First-principles data

monoclinic ordered GeS0.25Se0.25Te0.5 in #6, +2.25% [100]/[010] shear strain; DFT (LDA) (remark: doubtful: the gap is so narrow that the bands may be inverted); mean electron effective mass 0.31 electron masses
YCl in R-3m, on the lattice of ZrCl; DFT (LDA); density of states at the Fermi level 1.155 states/eV per atom; mean Fermi velocity 1.676 10⁵ m/s
hexagonal lutetium indium bismuth arsenide LuIn2Bi2As in #187, external pressure of 1 GPa; DFT-PBE; density of states within about 0.2 eV of the Fermi level 0.057 states/eV per atom
Zn2Sn2GeO8 in C2/m; DFT-PBEsol (remark: doubtful); hole mass (harmonic mean over directions) 1.897 m_e
orthorhombic ordered W0.6Mo0.4 in #69, -2% (001) biaxial strain; DFT-PBE; density of states within about 0.2 eV of the Fermi level 0.535 states/eV per atom; mean in-plane stress, positive in tension -11.18 GPa
rhombohedral Ta-Nb-Mo compound TaNbMo3 in #160, [1-100] axis strained uniaxially by +1.2%; DFT-PBE; density of states within about 0.2 eV of the Fermi level 0.532 states/eV per atom; energy relative to the unstrained cell 1.469 meV/atom; uniaxial stress, positive in tension 2.583 GPa
orthorhombic cesium mercury selenide Cs2HgSe2 in #55; PBE+D3(BJ); mean electron effective mass 0.44 electron masses
L12 Pt3Fe; DFT-PBEsol (remark: not the ground state; doubtful); elastic constant C11 345.9 GPa
CoPt3Si4 in I4mm; DFT-PBE; volume 14 Å³ per atom
cubic SiTi in #225, -1% (001) biaxial strain; DFT (LDA); density of states at the Fermi level 0.275 states/eV per atom; mean Fermi velocity 3.459 10⁵ m/s; energy relative to the unstrained cell 3.281 meV/atom; mean in-plane stress, positive in tension -3.488 GPa
tetragonal titanium vanadium oxide TiVO4 in #119, -2.4% (110) biaxial strain; DFT-PBEsol; volume 11 Å³ per atom
orthorhombic ordered Sn0.25Ge0.125Si0.625 in #35; DFT-PBEsol; formation energy 0.1 eV per atom
rhombohedral ordered CdS0.6Se0.4 in #160; HSEsol; calculated smallest direct gap 1.492 eV
rhombohedral bismuth iron gallium oxide Bi2FeGaO6 in #146; DFT-r2SCAN; largest spin moment on one atom 4.068 μB
Ba2TiMoO6 in P4/mmm, -2.4% uniaxial strain along [110]; DFT-PBEsol; mean transverse strain 0.660 %
Ag2HgI4 in I-4, +1.2% biaxial strain in the (001) plane; GFN1-xTB (tight binding); energy relative to the unstrained cell 0.757 meV/atom; mean in-plane stress, positive in tension 0.263 GPa
trigonal SnSeTe in #164; MACE-MPA-0 (machine-learned potential) (remark: doubtful: it includes the strain energy of another functional's geometry); formation energy -0.1 eV per atom
monoclinic gallium aluminum nitride Ga2AlN3 in #12; DFT-PBE; mean electron effective mass 0.23 electron masses
Bi3SbTe6, sheet, +1% uniaxial strain along a shortest lattice vector; DFT-PBEsol; ionization potential 5.3 eV
orthorhombic Pd-Fe compound PdFe2 in #71; EAM (force field) (remark: doubtful: it relaxed to a cell whose proportions differ from the given one's by over 8%); lowest optical phonon at the zone centre (negative if imaginary) 182.1 cm⁻¹
cubic tin telluride; DFT-PBEsol; bulk modulus 47 GPa [experiment: bulk modulus 43.3 GPa (cubic, single crystal, 250 K, from single-crystal elastic constants)]
LaCu2Si2 in I4/mmm, +4.5% uniaxial strain along [110]; DFT-r2SCAN; mean transverse strain -1.204 %
tetragonal magnesium cobalt copper carbide Mg2Co3Cu3C2 in #115, external pressure of 2.5 GPa; DFT-r2SCAN; volume 11 Å³ per atom
magnesium iodide (MgI2), nanosheet; vdW-DF-cx; ionization potential 6.2 eV
luzonite-type In0.75Ga0.25As in #215; DFT-PBEsol; formation energy -0.2 eV per atom
tetragonal lithium tetrabromopalladate(II) (Li2PdBr4) in #123; RPBE (remark: doubtful); hole mass (harmonic mean over directions) 2.081 m_e
tetragonal Fe-Co-Ni compound Fe8Co7Ni in #123, +2% (001) biaxial strain; MEAM (force field); energy relative to the unstrained cell 3.993 meV/atom; mean in-plane stress, positive in tension 2.860 GPa
tetragonal barium zirconium lead oxide Ba2ZrPbO6 in #123; DFT-PBE (remark: doubtful: the gap is so narrow that the bands may be inverted); hole mass (harmonic mean over directions) 1.547 m_e
cubic hafnium platinum silicide HfPtSi in #216, [001] axis strained uniaxially by +2%; DFT-PBE; density 11.65 g/cm³; mean distance to the nearest neighbour 2.650 Å; shortest distance from Si to its first shell of neighbours 2.650 Å; longest distance from Si to its first shell of neighbours 2.650 Å; mean transverse strain -0.720 %
monoclinic PtCoGeSi in #6; PET-OMat-S (machine-learned potential) (remark: without LO-TO splitting); highest zone-center phonon frequency 389 cm⁻¹
orthorhombic titanium platinum silicide TiPtSi2 in #31; MACE-MPA-0 (machine-learned potential); formation energy -0.6 eV per atom
trigonal ordered Ge0.5Si0.5O2 in #150, -2.4% (0001) biaxial strain; HSE06@PBE; calculated band gap 6.0 eV